First-principles data

DFT-HSE06 run on trisilver phosphate in I-42m, no. 121 finished: density ρ = 5.945 g/cc, mean nearest-neighbour (NN) spacing = 1.854 Å, cell parameter a = 4.924 Å, lattice parameter c = 9.646 Å, mean bond length between the Ag site and its 4 nearest neighbours = 2.371 Å [observed: Ag3PO4 (P-43n): density = 6.37 g/cm³]
PET-OMat-S+D3(BJ) (machine-learned potential) run on Ga2MoWO8F2 in P-4m2, +1.6% uniaxial strain along [100] (remark: without LO-TO splitting) finished: maximum zone-center phonon frequency (no LO-TO splitting) = 954 cm-1
DFT-HSE06 run on Fe2Ni3Pd in P4/mmm, no. 123 (remark: doubtful: it relaxed to a cell whose proportions differ from the given one's by over 8%) finished: theoretical energy band gap = 0.00 eV
v2-sregTM run on FeB-type TiSi in Pnma, -0.8% biaxial strain in the (100) plane finished: mean density of states in a window of roughly ±0.2 eV centred on EF = 0.294 states/eV per atom
PET-OMat-S (machine-learned potential) run on HIrS2 in P3m1 finished: heat of formation = -0.29 eV atom⁻¹
DFT-r2SCAN run on AlBN2 in R3m, no. 160 finished: cell volume per atom = 8.2 Å^3/atom
rVV10 run on TiZr2S2Se4 in C2/m, no. 12 finished: shortest Zr–neighbor distance in the first coordination shell = 2.571 Å, maximum distance from Zr to its first-shell neighbors = 2.719 Å
DFT-r2SCAN run on MoTa2V3C3 in P3m1, no. 156 finished: heat of formation = -0.54 eV atom⁻¹
PBEsol+SOC run on Zr3V3SiAs2 in P-62m, no. 189, on the lattice of Zr3Ti3SiAs2 finished: theoretical energy band gap = 0.00 eV
DFT-r2SCAN run on Sn2Ge5C in Cmm2, no. 35 finished: cell volume per atom = 22.4 Å^3/atom
DFT-PBEsol run on LuNiSiN in P4/nmm finished: elastic constant C33 = 348.0 GPa, elastic constant C44 = 103.3 GPa, isotropic Poisson ratio (VRH) = 0.298, longitudinal sound velocity vl (polycrystalline) = 5.543 km/s, polycrystalline shear wave velocity = 2.973 km/s, Debye characteristic temperature from elastic data = 423.1 K
BLYP run on Cr6S in P-31m, no. 162 finished: mean density of states in a window of roughly ±0.2 eV centred on EF = 1.165 states/eV per atom
DFT-HSE06 run on Sc2Ni8AlIn in Immm, no. 71 finished: cell volume per atom = 13.7 Å^3/atom
DFT-r2SCAN run on AgPd3Al3 in Imm2, no. 44 finished: heat of formation = -0.62 eV atom⁻¹
PET-MAD-S 1.6 (machine-learned potential) run on Pd3Cu2Ge in Cmmm, -3% uniaxial strain along [010] (remark: without LO-TO splitting) finished: maximum zone-center phonon frequency (no LO-TO splitting) = 215 cm-1
DFT-PBEsol run on Ti3SnC in Pm-3m finished: theoretical energy band gap = 0.00 eV
PET-OMat-S (machine-learned potential) run on RbPbSbCl6 in P312 finished: cell volume per atom = 37.3 Å^3/atom
DFT-HSE06 run on InScAl3N5 in R3m, on the lattice of InGaAl3N5 finished: theoretical energy band gap = 2.78 eV
SevenNet-0 (machine-learned potential) run on AgInGa4S4Se4 in P-42m, no. 111 finished: heat of formation = -0.57 eV atom⁻¹
DFT-HSE06 run on Sr2EuCaMg2 in I4/mmm (remark: not the ground state) finished: heat of formation = -0.03 eV atom⁻¹
DFT-PBEsol run on ordered Ba2As0.5P0.5 in P4/mmm, no. 123 finished: intrinsic resistivity at 300 K = 72.9 uOhm cm
WC run on AgGePSe in R3m, no. 160 (remark: doubtful: it includes the strain energy of another functional's geometry) finished: heat of formation = -0.01 eV atom⁻¹
DFT-PBEsol run on Sc2Cu2C in R-3m finished: heat of formation = -0.16 eV atom⁻¹
DFT-r2SCAN run on Y2NiIn in P4/mmm, no. 123 finished: mean density of states in a window of roughly ±0.2 eV centred on EF = 0.577 states/eV per atom, direction-averaged Drude plasma frequency = 4.794 eV, free-carrier plasma energy in the ab plane = 4.858 eV, intraband plasma energy for polarisation parallel to the c axis = 4.663 eV, ρ × λ (directional average) = 13.53 10⁻¹⁶ Ω m², basal-plane resistivity scaling figure of merit (ρ0λ) = 13.15 10⁻¹⁶ Ω m²